Task: estimate the PBEsol result for KNi2AlO6 (space group P-31m, trigonal).
Answer: theoretical band gap 1.46 eV

Task: estimate the r²SCAN+rVV10 result for CrSeCl (space group Pmma, orthorhombic).
Answer: crystal density 4.36 g/cc and crystal binding energy relative to isolated atoms 3.72 eV per atom

Task: estimate the HSE06 result for Na2CeSe3 (space group Cmmm, orthorhombic).
Answer: theoretical Eg (direct) 1.68 eV

Task: estimate the r2SCAN result for HoPd2Ge2 (space group P4/nmm, tetragonal) (remark: 4f moments left out).
Answer: net magnetic moment μ 0.00 Bohr magnetons per atom

Q: What does r²SCAN, from the optical spectrum give for BaCu2As2 (space group P4/nmm, tetragonal)?
A: The intraband plasma frequency is 4.36 eV.

Q: What does DD-r²SCANH with spin-orbit coupling give for sulvanite Cu3VS4 (space group P-43m)?
A: The smallest vertical gap relative to the band gap Eg, both from DD-r2SCANH is 0.38 eV.

Q: What does HSE06 give for Rb2GeCl2F4 (space group I4/mmm, tetragonal)?
A: The formation energy from the elements is -2.39 eV per atom.

Q: What does r2SCAN give for ordered Na0.5Li0.5PbF3 (space group R3, rhombohedral)?
A: The formation energy from the elements is -2.73 eV per atom.